| Compound | Space group | Case | Theory | Remark | Result |
|---|---|---|---|---|---|
| Na6Sn2Zn | C2/m | (010)-plane biaxial strain: +3.6% | PBEsol | - | longest Zn bond length in the first coordination shell 2.595 Å; strain component in the direction normal to (010) -1.243 % |
| Mg2S2Sb | P6_3/mmc | - | LDA | doubtful | DOS near EF (about ±0.2 eV) 0.835 states/eV per atom |